{"compound": "monoclinic Ga6Al4As5P3Sb2", "space_group": "C2", "method": "GW (G0W0@r²SCAN)", "calculated energy band gap [eV]": 1.58}
{"compound": "trigonal Ag8Cu(0001) slab", "space_group": "P-31m", "system": "film thickness 20.8 Å", "method": "HSE03", "calculated energy band gap [eV]": 0.00}
{"compound": "RuB2", "system": "(100)-oriented film, thickness ~10 Å, Fe replacing the outermost Ru atoms", "method": "HSE06", "calculated energy band gap [eV]": 0.00}
{"compound": "hexagonal TaNiCu(11-20) slab", "space_group": "P-6m2", "system": "film thickness 10.3 Å", "method": "HSE06", "calculated energy band gap [eV]": 0.00}
{"compound": "monoclinic Ba2Ir3O8(110) slab", "space_group": "C2/m", "system": "film thickness 16.7 Å", "method": "HSE06", "calculated energy band gap [eV]": 0.00}
{"compound": "monoclinic PbGeI4", "space_group": "C2/m", "system": "2D slab, 3 monolayers", "method": "HISS+SOC", "calculated energy band gap [eV]": 2.56}
{"compound": "SnGe4S4Te", "space_group": "R3m", "method": "TM", "calculated energy band gap [eV]": 0.17}
{"compound": "monoclinic Pd3Zn2O8(100) slab", "space_group": "C2/m", "system": "film thickness 9.4 Å", "method": "PBEsol", "calculated energy band gap [eV]": 1.30}
{"compound": "orthorhombic InGa3AsSb3", "space_group": "Pmm2", "method": "HSE06", "calculated energy band gap [eV]": 0.40}
{"compound": "hexagonal Hf4SnC2Se(11-20) slab", "space_group": "P-6m2", "system": "film thickness 5.0 Å", "method": "PBEsol", "calculated energy band gap [eV]": 0.00}
{"compound": "monazite-type SrSeO4(001) slab", "system": "film thickness 3.5 Å", "method": "HSE12s", "calculated energy band gap [eV]": 6.34}
{"compound": "tetragonal LaRu2Si2N(100) slab", "space_group": "I4/mmm", "system": "film thickness 10.2 Å", "method": "PBEsol", "calculated energy band gap [eV]": 0.00}
{"compound": "tetragonal Hf2Au3(110) slab", "space_group": "I4/mmm", "system": "film thickness 4.9 Å", "method": "HISS", "calculated energy band gap [eV]": 0.00}
{"compound": "tetragonal Ca2Sn2AsP(110) slab", "space_group": "P4mm", "system": "film thickness 5.9 Å", "method": "WC", "calculated energy band gap [eV]": 0.00}
{"compound": "rhombohedral SbScO3", "space_group": "R3m", "method": "HSE06", "calculated energy band gap [eV]": 4.70}
{"compound": "orthorhombic PbSn2Te3(010) slab", "space_group": "Immm", "system": "film thickness 6.3 Å", "method": "HSE06", "calculated energy band gap [eV]": 1.15}
{"compound": "tetragonal Rb2PdH2(001) slab", "space_group": "I4/mmm", "system": "film thickness 12.7 Å", "method": "HSE06", "remark": "doubtful", "calculated energy band gap [eV]": 1.65}
{"compound": "rhombohedral TiMoC(11-20) slab", "space_group": "R3m", "system": "film thickness 4.5 Å", "method": "r2SCAN", "calculated energy band gap [eV]": 0.00}
{"compound": "monoclinic Nb6Mo(100) slab", "space_group": "C2/m", "system": "film thickness 10.2 Å", "method": "HSE06", "calculated energy band gap [eV]": 0.00}
{"compound": "tetragonal Y2CdZnAs2O2", "space_group": "P-4m2", "method": "LDA", "calculated energy band gap [eV]": 0.97}
{"compound": "trigonal SrZn2F6", "space_group": "P-31m", "method": "HSE06", "calculated energy band gap [eV]": 7.09}
{"compound": "Ag2WSe4", "space_group": "I-42m", "system": "sheet, 2 layers", "method": "HISS", "calculated energy band gap [eV]": 1.93}
{"compound": "orthorhombic Fe3Co2NiGe3", "space_group": "Amm2", "method": "HSE06", "calculated energy band gap [eV]": 0.00}
{"compound": "hexagonal La2Cu6P3(10-10) slab", "space_group": "P-62m", "system": "film thickness 18.5 Å", "method": "LDA", "calculated energy band gap [eV]": 0.00}